Computed values

Q: What does r2SCAN give for NbPt5Zn2 (I4/mmm) (-3% biaxial strain in the (001) plane, other dimensions held)?
A: The mean nearest-neighbour (NN) spacing is 2.646 angstrom, the shortest bond length from Zn to its first coordination sphere is 2.621 angstrom and the first-shell Zn bond distance (max.) is 2.722 angstrom.

Task: estimate the r2SCAN result for NiPtGe2 (No. 11) (at the lattice parameters of CoNiGe2).
Answer: mean nearest-neighbour (NN) spacing 2.375 angstrom and average distance from the Pt site to its 6 nearest neighbors 2.482 angstrom

Task: estimate the PBEsol result for Mn8CoNi3Al4 (No. 215) (+1.6% [110] uniaxial strain, lateral dimensions fixed) (remark: doubtful).
Answer: mean nearest-neighbour (NN) spacing 2.455 angstrom, shortest bond length from Co to its first coordination sphere 2.449 angstrom and first-shell Co bond distance (max.) 2.487 angstrom

Q: What does PBEsol give for RhLi7 (No. 225) (remark: doubtful)?
A: The mean nearest-neighbour (NN) spacing is 2.779 angstrom, the unit-cell edge length a is 7.859 angstrom and the average distance from the Li site to its 12 nearest neighbors is 2.779 angstrom.

Q: What does r2SCAN give for Nb2Mo5 (No. 139) (+1.6% [110] uniaxial strain, lateral dimensions fixed)?
A: The mean nearest-neighbour (NN) spacing is 2.744 angstrom, the shortest bond length from Nb to its first coordination sphere is 2.775 angstrom and the first-shell Nb bond distance (max.) is 2.827 angstrom.

Q: What does rev-vdW-DF2 give for manganese disulphide (No. 164) ((0001)-plane biaxial strain: +3.6%, cell clamped out of plane)?
A: The mean nearest-neighbour (NN) spacing is 2.354 angstrom, the shortest bond length from S to its first coordination sphere is 2.354 angstrom and the first-shell S bond distance (max.) is 2.354 angstrom.

Task: estimate the r2SCAN result for lanthanum copper oxysulfide (No. 129) (at the lattice parameters of LaCuOSe).
Answer: mean nearest-neighbour (NN) spacing 2.419 angstrom and average distance from the S site to its 4 nearest neighbors 2.448 angstrom

Task: estimate the r2SCAN result for ZrAgSn (I4/mmm) (on the lattice of ZrAgGe).
Answer: mean nearest-neighbour (NN) spacing 2.777 angstrom and average distance from the Sn site to its 9 nearest neighbors 2.793 angstrom